First-principles data

When an O atom (bonded to 1 In and 2 Ga; 3.25 Å from the defect) at interstitial H (charge +1; as a hydroxyl; nearest metals Ga at 2.3 Å, Zn at 2.6 Å, Zn at 2.8 Å, Ga at 3.3 Å and In at 3.5 Å) in underdense amorphous InGaZnO4 of density 5.24 g/cm³ is calculated with r²SCAN (remark: such values missed their lab check; a learned potential made the glass), the ¹⁷O quadrupole coupling constant (C_Q) is 4.45 MHz and the η (EFG) is 0.54.